DFT results

SevenNet-l3i5 (machine-learned potential) predicts that ZrWTi2O8 in Pmmm, #47 has a V/N of 11.9 Å³ per atom.
rev-vdW-DF2 gives AlB5As6 in Pm, #6 a V/N of 15.4 Å³ per atom.
MACE-MPA-0 (machine-learned potential) gives FeCoNi in I4mm (at 4 GPa) a V/N of 11.0 Å³ per atom.
DFT (r2SCAN) gives HgZnSSe in P3m1, #156 a V/N of 24.4 Å³ per atom.